First-principles data

Within r2SCAN, a Si dangling bond (backed by two N and one O) with B in place of the Si near the interface of SiO2 on Si3N4 (within non-crystalline Si3N4, 0.7 Å from interface no. 2) (remark: one site in one model; shallow levels aren't counted) is found to have an only stable charge state within the gap of amorphous Si3N4 of 0.00 e.